Calculated properties

crystal; case; method; remark; energy of the activated complex relative to the reactant in the gas phase [eV]
the reaction Ru(C2H5)Cp(CO)2* → Ru(CH3CH)Cp(CO)2* + H* on Ru(0001) precovered with 5.0 C2H5 per nm²; 1.59 nm² cell; r²SCAN+rVV10//rev-vdW-DF2; "the same calculation in rev-vdW-DF2 missed its lab check on clean surfaces' barriers; the layer rearranges into a higher form than its reference, and a lower one may exist; the search may have missed a lower arrangement of the layer; any barrier to entering the layer is left out"; -1.05
the reaction (CH3)2NNH2* → N(CH3)2* + NH2* on Mo(110) precovered with 10.7 F per nm²; 1.12 nm² cell; r²SCAN+rVV10//rev-vdW-DF2; "the same calculation in rev-vdW-DF2 missed its lab check on clean surfaces' barriers; the layer has a lower arrangement that the search missed; the layer rearranges into a higher form than its reference, and a lower one may exist; any barrier to entering the layer is left out"; -1.48